Simulation summary

In9SnBi2 (P4/mmm), neutral Sn-on-Bi antisite, 24-atom cell / r2SCAN meta-GGA / mean outward shift of the defect site's first shell of neighbours: -0.016 Å
AuInN2Ti4 (P-6m2), neutral vacancy on the N sublattice (V_N), 32-atom simulation cell / r2SCAN meta-GGA / mean outward shift of the defect site's first shell of neighbours: 0.058 Å / largest shift of a host atom: 0.073 Å
BaCoF6 (R-3m), neutral vacancy on the Co sublattice (V_Co), 32-atom simulation cell / r2SCAN meta-GGA / mean outward shift of the defect site's first shell of neighbours: 0.269 Å / largest shift of a host atom: 0.275 Å
Ca3Cu2P4Zn2 (P-3m1), neutral vacancy on the P sublattice (V_P) (3-fold site), 33-atom simulation cell / r2SCAN meta-GGA / mean outward shift of the defect site's first shell of neighbours: 0.029 Å / largest shift of a host atom: 0.049 Å
Al5Ru6Ta (Cmmm), neutral vacancy on the Ru sublattice (V_Ru) (next to 7 Al, 6 Ru and 1 Ta), 36-atom simulation cell / r2SCAN meta-GGA / mean outward shift of the defect site's first shell of neighbours: -0.006 Å / largest shift of a host atom: 0.036 Å
MnSe (manganese selenide) (R-3m), neutral vacancy on the Mn sublattice (V_Mn) (7-fold site), 24-atom simulation cell / DFT (PBEsol) (remark: not the ground state) / mean outward shift of the defect site's first shell of neighbours: 0.027 Å / largest shift of a host atom: 0.076 Å
Bi8Ca4Ni3 (P-4m2), neutral vacancy on the Ni sublattice (V_Ni) (site 3 of 3), 30-atom simulation cell / r2SCAN meta-GGA / mean outward shift of the defect site's first shell of neighbours: -0.360 Å / largest shift of a host atom: 0.443 Å
MoS2Se2V (P-6m2), neutral vacancy on the vanadium sublattice (v_V), 24-atom simulation cell / r2SCAN+D3(BJ) (remark: doubtful: the cell, or its vacuum, may be too small for this result) / mean outward shift of the defect site's first shell of neighbours: 0.134 Å / largest shift of a host atom: 0.651 Å